Computed values

Compound & Case & Method & Remark & Bond dissociation energy at 0 K [eV] \\
\hline
the gas-phase dissociation MoO2Cl(OH) → MoOCl(OH) + O & - & r2SCAN-D4//ωB97X-D3(BJ) & not checked against measurements & 6.61 \\
the gas-phase dissociation NbBr2 → NbBr + Br & - & PBE0-D3(BJ)//ωB97X-D3(BJ) & not checked against measurements & 4.29 \\
the gas-phase dissociation AlMe2(NEt2) → AlMe2 + NEt2 & - & PBE0-D3(BJ)//ωB97X-D3(BJ) & not checked against measurements & 3.80 \\
the gas-phase dissociation SiMe2Br2 → SiMe2Br + Br & - & CCSD(T)//ωB97X-D3(BJ) & not checked against measurements & 4.13 \\
reaction AlCl2(g) → AlCl(g) + Cl(g) & - & ωB97M-V//ωB97X-D3(BJ) & not checked against measurements & 2.84 \\
the gas-phase dissociation triaz → (CH3)2CHNNNC(CH3)2 + H & parent molecule: the neutral radical of the 1,3-diisopropyltriazenido ligand & B2GP-PLYP-D3(BJ)//ωB97X-D3(BJ) & not checked against measurements & 1.33 \\
the gas-phase dissociation CF3CH=CHCF3 → CF3CHCH + CF3 & parent molecule: (E)-1,1,1,4,4,4-hexafluoro-2-butene & CCSD(T)//ωB97X-D3(BJ) & not checked against measurements & 4.67 \\
reaction NH2F(g) → NHF(g) + H(g) & - & B2GP-PLYP-D3(BJ)//ωB97X-D3(BJ) & not checked against measurements & 3.73 \\
gas-phase dissociation GaMe2(vinyl) → GaMe2 + C2H3 & - & B2GP-PLYP-D3(BJ)//ωB97X-D3(BJ) & not checked against measurements & 3.63 \\
the gas-phase dissociation CuCp(SMe2) → Cu(SMe2) + Cp & - & B2GP-PLYP-D3(BJ)//ωB97X-D3(BJ) & not checked against measurements & 3.56 \\
gas-phase dissociation BMe(PH3) → BMe + PH3 & - & r2SCAN-D4//ωB97X-D3(BJ) & not checked against measurements; a ground state's spin is unsure & 0.83 \\
gas-phase dissociation Mg(NH2)(NEtMe) → Mg(NH2) + NEtMe & - & PBE0-D3(BJ)//ωB97X-D3(BJ) & not checked against measurements & 2.76 \\
the gas-phase dissociation APTES → Si(OEt)3 + NH2CH2CH2CH2 & parent molecule: (3-aminopropyl)triethoxysilane & PBE0-D3(BJ)//ωB97X-D3(BJ) & not checked against measurements & 3.86 \\
reaction B2(OH)4(g) → HOB(OH)B(O)OH(g) + H(g) & parent molecule: tetrahydroxydiboron & ωB97M-V//ωB97X-D3(BJ) & not checked against measurements & 4.53 \\
gas-phase dissociation InMe2(acac) → InMe(acac) + CH3 & acac: acetylacetonato & B2GP-PLYP-D3(BJ)//ωB97X-D3(BJ) & not checked against measurements & 2.76 \\
gas-phase dissociation Me-amd → CH3NC(CH3)NCH2 + H & parent molecule: the neutral radical of the N,N'-dimethylacetamidinato ligand & r2SCAN-D4//ωB97X-D3(BJ) & not checked against measurements & 1.96 \\
gas-phase dissociation Si(GeH3)(OMe)3 → Si(GeH3)(OMe)2 + OCH3 & - & B2GP-PLYP-D3(BJ)//ωB97X-D3(BJ) & not checked against measurements & 5.05 \\
the gas-phase dissociation ReO3F → ReO2F + O & - & r2SCAN-D4//ωB97X-D3(BJ) & not checked against measurements & 6.40 \\
the gas-phase dissociation Ni(CO)4 → Ni(CO)3 + CO & - & r2SCAN-D4//ωB97X-D3(BJ) & not checked against measurements & 1.39 \\
the gas-phase dissociation CoH(chd) → CoH + chd & chd: 1,3-cyclohexadiene & B2GP-PLYP-D3(BJ)//ωB97X-D3(BJ) & not checked against measurements; spin-contaminated; an electronic state is unsure & 1.83 \\
gas-phase dissociation 2-C4F8 → CF3CFCCF3 + F & parent molecule: (E)-octafluoro-2-butene & ωB97M-V//ωB97X-D3(BJ) & not checked against measurements & 5.12 \\
the gas-phase dissociation AlH(OH) → AlH + OH & - & r2SCAN-D4//ωB97X-D3(BJ) & not checked against measurements & 4.25 \\
reaction HOCl(g) → OH(g) + Cl(g) & - & PBE0-D3(BJ)//ωB97X-D3(BJ) & not checked against measurements & 2.31 \\
gas-phase dissociation SiH3(CH2SiMe3) → SiH2(CH2SiMe3) + H & - & ωB97M-V//ωB97X-D3(BJ) & not checked against measurements & 3.92 \\